H interstitial in 3:1:2 (In:Al:Zn) amorphous In-Al-Zn oxide (averaged over O sites with 1 In + 3 Zn neighbours) was studied in r²SCAN (remark: a learned potential made the glass; not checked against measurements), where its ΔE relative to the O-site average, q = +1 equals -0.22 eV. Within r²SCAN, H interstitial in 1:1:1 (In:Sn:Zn) amorphous In-Sn-Zn oxide (averaged over O sites with 3 In + 1 Sn neighbours) (remark: a learned potential made the glass; not checked against measurements) is found to have a ΔE relative to the O-site average, q = +1 of 0.15 eV.